DFT results

When a surface Ga atom (bonded to 3 O, and to Cl of the adsorbate; 0.1 Å below the adsorbate-free surface's top heavy atom; one of 2 alike) beside reacted MoO2Cl2 (split into ClMoO2 (on Ga and O) and Cl (on Ga)) on clean (010) surface of β-Ga2O3 (at a coverage of 0.73/nm²) is calculated with r2SCAN ΔSCF on r2SCAN+rVV10 geometries (remark: its lab check passed, but had no case like this; the surface is metastable, as it has a lower form; other products may be lower), the gallium 2p3/2 core-electron binding energy shift (ΔCEBE) from the same level in the substrate is 0.65 eV, the initial-state term of ΔE_B(Ga 2p3/2) relative to the substrate line is 0.74 eV and the final-state (screening) contribution to the Ga 2p3/2 binding energy shift from the substrate line is -0.09 eV.
We ran r2SCAN ΔSCF on r2SCAN+rVV10 geometries on a surface Ga atom (bonded to 3 N, and to O of the adsorbate; 0.1 Å below the adsorbate-free surface's top heavy atom) beside adsorbed atomic O on clean (10-10)-oriented GaN surface (at a coverage of 1.01/nm²) (remark: its lab check passed, but had no case like this) and found that its gallium 2p3/2 core-electron binding energy shift (ΔCEBE) from the same level in the substrate is 0.45 eV, its initial-state term of ΔE_B(Ga 2p3/2) relative to the substrate line is 0.21 eV and its final-state (screening) contribution to the Ga 2p3/2 binding energy shift from the substrate line is 0.24 eV.